r²SCAN predicts that an O vacancy with 2 N in place of 2 O beside it near the interface of amorphous Al2O3 on amorphous InGaZnO4 (0.6 Å into the amorphous Al2O3 from interface 1) (remark: one site in one model; shallow levels aren't counted; involves a charge at which two N have bonded as N2 or its anion; includes a wider rearrangement of the stack) has a q(EF = E_VBM), a-InGaZnO4 of 6 e.
HISS gives In on Si's site near the interface of amorphous SiO2 on amorphous InGaZnO4 (5.5 Å into the amorphous SiO2 from interface 1, at a site bonded to 4 O) (remark: one site in one model; shallow levels aren't counted) a q(EF = E_VBM), a-InGaZnO4 of 1 e and a stable charge state at the CBM of amorphous InGaZnO4 of -1 e.
HSE06 gives In replacing Hf near the interface of an amorphous HfO2 layer on amorphous InGaZnO4 (1.5 Å deep in the a-HfO2 layer measured from interface 1, bonded to 6 O) (remark: one site in one model; shallow levels aren't counted; includes a wider rearrangement of the stack) a q(EF = E_VBM), a-InGaZnO4 of 1 e and a stable charge state at the CBM of amorphous InGaZnO4 of -1 e.